DFT (PBEsol) run on Ti2Pd3Ag (space group P4/mmm), (110) surface, 8.0 Å film finished: near-Fermi-level density of states (DOS, window half-width ≈ 0.2 eV) = 1.263 states/eV per atom
r2SCAN meta-GGA run on (100)-oriented Si2CGe surface (space group Fmm2, orthorhombic), 7.0 Å film finished: surface energy per unit area = 1.16 J m-2